Computed values

formula & system & functional & remark & ¹⁷O quadrupole coupling C_Q (eQV_zz/h) [MHz] \\
\hline
a-GaZnO (Ga:Zn = 1:1) & O atom (bonded to 2 Ga and 1 Zn; 3.82 Å from the defect) at interstitial H (charge -1; as a hydroxyl; nearest metals Zn at 2.3 Å, Ga at 2.3 Å, Ga at 2.5 Å, Ga at 3.2 Å and Zn at 3.3 Å) & HSE06 on r2SCAN geometries & such values missed their lab check; a learned potential made the glass; it may ionize in a larger cell; metals trap two of the electrons, and in HSE06 such forms are almost never as stable as charge +1; includes a lasting rearrangement of the glass & 4.43 \\
amorphous InGaZnO$_{4}$ & O atom (bonded to 2 In, 1 Ga and 1 Zn; 3.19 Å from the defect) at an O vacancy (charge 0; the missing O was bonded to 2 Ga and 1 Zn; nearest metals Ga at 1.3 Å, Zn at 1.9 Å, Ga at 2.5 Å, Ga at 3.1 Å and Zn at 3.4 Å) & LAK on r2SCAN geometries & such values missed their lab check; a learned potential made the glass & 1.95 \\